Computed values

Calculations on a neutral vacant F site (site 2 of 2) in triclinic F₂O₂Pd in P1̄, #2 (30-atom supercell, referenced to the pure elements) with rVV10 yield a defect formation enthalpy ΔHf of 2.88 eV.
With r2SCAN+rVV10, we obtain for Zn substituting for Ni in PtNiCu2 in I4/mmm (1 in 8) an electronic DOS in a window of about ±0.4 eV centered on the Fermi energy of 1.085 states/eV per atom.
With r2SCAN+D3(BJ), we obtain for an In substitutional on Mo in hexagonal MoNbS₂Se₂ in P6̄m2, #187 (site fraction 1/4) (remark: doubtful: the cells may differ in a second way, such as a distortion that only some of them made, so their differences needn't come from the stated change) an electronic DOS in a window of about ±0.4 eV centered on the Fermi energy of 0.633 states/eV per atom.
With HSE06, we obtain for Ga8Al4As2BiSb9 in Pm (close pair) (remark: doubtful: it includes the strain energy of another functional's geometry) an energy of the pair relative to the two isolated defects of 0.010 eV.
With HSE06, we obtain for rhombohedral CaINSr in R3̄m, #166 a unit-cell edge length a of 3.896 Å, a length of lattice vector c of 45.24 Å, a crystallographic density Dx of 4.500 g/cm3, a mean NN distance of 2.767 Å and a minimum nearest-neighbour distance of 2.539 Å.
With r2SCAN, we obtain for orthorhombic Pd₂PtW in Fmmm, #69 a calculated band gap Eg of 0.00 eV.
Calculations on a Se substitutional on Nb in trigonal Ba₃Nb₂O₉Sr in P3̄m1, #164 (site fraction 1/4) with HSE06 yield a calculated largest spacing between adjacent energy levels near the Fermi level of 2.055 eV, a calculated HOMO-LUMO gap of 1.198 eV, a total spin moment per cell of 1 Bohr magnetons and a maximum local spin moment of 0.175 Bohr magnetons.
Calculations on a Re substitutional on Mn (site 1 of 2) in triclinic MnO₅SiZn in P1̄, #2 (site fraction 1/4) with r2SCAN (remark: not the ground state) yield a total spin moment per cell of 12 Bohr magnetons and a maximum local spin moment of 3.287 Bohr magnetons.
With r2SCAN+D3(BJ), we obtain for a neutral S interstitial in AsS in P212121 (32-atom cell, As-rich) (remark: doubtful: it includes the strain energy of another functional's geometry) a defect formation enthalpy ΔHf of 0.02 eV.
Calculations on hexagonal GeInN₂Ti₄ in P6̄m2, #187 with PET-OMAD-S (machine-learned potential) yield a G_VRH of 88.60 GPa, a Young's modulus (Voigt–Reuss–Hill average) of 221.7 GPa, a C11 of 249.0 GPa, a C12 of 81.06 GPa, a C13 of 104.6 GPa and a C33 of 261.4 GPa.
With HISS, we obtain for a neutral Co-on-Cu antisite defect (next to 3 Al, 2 Co, 2 Cu and 2 Ti) in monoclinic Al₂CoCu₃Ti₂ in Pm, #6 (supercell size: 32 atoms) an electronic DOS in a window of about ±0.4 eV centered on the Fermi energy of 0.396 states/eV per atom.
Calculations on a neutral Rh vacancy (6-fold site) in Ba3Rh7B2 in C2/m (36-atom cell) with PBEsol yield an electronic DOS in a window of about ±0.4 eV centered on the Fermi energy of 0.836 states/eV per atom.
Calculations on CsCl-type CoTi with r2SCAN+rVV10 yield an electronic DOS in a window of about ±0.4 eV centered on the Fermi energy of 0.633 states/eV per atom, a spin polarization P close to the Fermi level of 64.75 % and a maximum local spin moment of 1.375 Bohr magnetons.
With SCAN, we obtain for orthorhombic In₆O₈TaV in Pmm2, #25 (remark: doubtful: it includes the strain energy of another functional's geometry) a ΔE_mix vs. Imm2 In₃VO₄ and Imm2 In₃TaO₄ of 1.740 meV atom⁻¹.
Calculations on the tetragonal Cu₂Hf₃Rh (110) surface in P4/mmm, #123 (9.2 Å thick) with r2SCAN yield a vacuum work function of 3.98 eV.
With r2SCAN, we obtain for a Zr substitutional on Mg in tetragonal GeMgP₂ in I4̄2d, #122 (site fraction 1/10) a unit-cell edge length a of 5.769 Å, a length of lattice vector c of 10.68 Å, a doped-site bond distance d_avg, averaged over the 4 nearest neighbours of 2.556 Å and a relative change in volume per atom of 0.765 %.
With TPSS, we obtain for a neutral H interstitial in HfSnGe2O8 in Imm2 (36-atom cell) a calculated largest spacing between adjacent energy levels near the Fermi level of 1.770 eV and a calculated HOMO-LUMO gap of 0.000 eV.
Calculations on the rhombohedral BaSb₂Th (112̄0) surface in R3̄m, #166 (9.2 Å thick) with r2SCAN yield a conduction band minimum below the vacuum level of 3.02 eV.
With SOGGA11, we obtain for orthorhombic B₂GeMn₅ in Fmmm, #69 an electronic DOS in a window of about ±0.4 eV centered on the Fermi energy of 1.027 states/eV per atom, a spin polarization P close to the Fermi level of 11.29 % and a maximum local spin moment of 1.326 Bohr magnetons.
With HSE06+D3, we obtain for a two-dimensional crystal of monoclinic AlInS₃ in C2/m, #12 (1-layer slab) a calculated band gap Eg of 2.84 eV.
Calculations on the orthorhombic CoNiSi (110) surface in Pnma, #62 (7.3 Å thick) with HSE06 (remark: doubtful: it includes the strain energy of another functional's geometry) yield a surface energy of 0.89 J m⁻².
Calculations on Cd substituting for Na (5-fold site) in Na2MnP2O7 in P-1 (1 in 8) with HSE06 (remark: doubtful: two programs disagree under PBEsol) yield a total spin moment per cell of 21 Bohr magnetons.
Calculations on a neutral vacant Y site (site 1 of 3) in tetragonal ordered YIn₀.₂Al₀.₈ in P4/mmm, #123 (supercell size: 40 atoms) with HSE06 yield an electronic DOS in a window of about ±0.4 eV centered on the Fermi energy of 0.414 states/eV per atom.
With HSE06, we obtain for the (100) surface of SrPdNiGa5 in Imm2 (10.0 Å film) an electronic DOS in a window of about ±0.2 eV centered on the Fermi energy of 0.371 states/eV per atom.
With HSE06, we obtain for a neutral Mo-on-Ti antisite defect (site 3 of 4) in trigonal C₂MoSiTi₂ in P3m1, #156 (48-atom supercell, referenced to the pure elements) (remark: doubtful: it includes the strain energy of another functional's geometry) a defect formation enthalpy ΔHf of 1.77 eV.
Calculations on the rhombohedral Au₂InMg₄ (101̄1) surface in R3̄m, #166 (4.0 Å thick) with r2SCAN yield a surface energy of 0.89 J m⁻².
Calculations on tetragonal Cl₄CrRb₂ in I4/mmm, #139 with SevenNet-0 (machine-learned potential) yield a formation enthalpy of -1.66 eV atom⁻¹.
Calculations on the neutral H interstitial in monoclinic Hf₂NiSi₂ in C2/m, #12 (supercell size: 30 atoms) with r2SCAN yield a largest atomic shift in the host crystal of 0.069 Å.
With PET-OMat-S (machine-learned potential), we obtain for monoclinic BaInZn in C2/m, #12 (remark: doubtful: it relaxed to a cell whose proportions differ from the given one's by over 8%) a minimum optical phonon frequency ω_min at the Γ point (imaginary modes negative) of 42.08 cm-1.
With DSH, we obtain for a neutral Si-on-Ge antisite defect in orthorhombic ordered Ge₀.₂₅Si₀.₇₅ in Pmmn, #59 (supercell size: 32 atoms) a calculated largest spacing between adjacent energy levels near the Fermi level of 1.124 eV and a calculated HOMO-LUMO gap of 1.124 eV.
With HSE06, we obtain for the (100) surface of BaPb2F5I in P4/nmm (12.0 Å film) an ionisation energy of 6.98 eV.
Calculations on the rhombohedral Co₂CuSc₄ (0001) surface in R3̄m, #166 (21.1 Å thick) with PBEsol yield an electronic DOS in a window of about ±0.2 eV centered on the Fermi energy of 0.761 states/eV per atom.